Simulation summary

r²SCANh gives GaAuHf (space group F-43m) a net spin moment of 0.00 μB/atom.